crystal  space group  system  functional  result
ZrMoCSi  R3m, #160  -  PET-MAD-S 1.6 (machine-learned potential)  formation energy from the elements -0.46 eV atom⁻¹
HgCd3S4  Pm, #6  under 4.5 GPa  GGA-PBEsol  calculated minimum direct energy gap 0.721 eV